Ba5Ca in P4/mmm, tetragonal by WC -> DOS near EF (about ±0.4 eV) 1.544 states/eV per atom
V4Cr3Fe in C2, monoclinic by DFT (LDA) -> DOS near EF (about ±0.4 eV) 0.782 states/eV per atom
TaNiCoCu3 in R3m by DFT-PBEsol -> DOS near EF (about ±0.4 eV) 0.753 states/eV per atom, Hill shear modulus 77.84 GPa, Hill-averaged Young's modulus 208.5 GPa, Γ-point frequency of the computational cell's topmost phonon branch 435.4 cm^-1, enthalpy of mixing ΔH_mix from the F-43m end members TaNiCu4 and TaNiCo4 35.19 meV/atom, ν_VRH 0.339
Nb3WS8 in C2/m, monoclinic by GFN1-xTB (tight binding) -> DOS near EF (about ±0.4 eV) 0.818 states/eV per atom